Calculated properties

r2SCAN+rVV10//rev-vdW-DF2 predicts that 1,3-cyclohexadiene adsorbed on Ir(111) precovered with 2.9 PF3 per nm² (1.03 nm² cell, chd: 1,3-cyclohexadiene) (remark: the same calculation in rev-vdW-DF2 missed its lab check on clean surfaces) has a ΔE_ads (negative for stable adsorption) of -2.72 eV and a change in adsorption energy relative to the clean surface (positive = weaker binding) of 0.24 eV.